Crystal	Case	Functional	Remark	E(+2/0) − E_v, orthorhombic Hf0.5Zr0.5O2 [eV]
O vacancy near the interface of orthorhombic Hf0.5Zr0.5O2(100) on amorphous SiO2	in orthorhombic Hf0.5Zr0.5O2, 1.8 Å from interface 1	r2SCAN	one site in one model; the defect moves or rebonds away from this site; the same calculation in HSE06 missed its lab check	4.20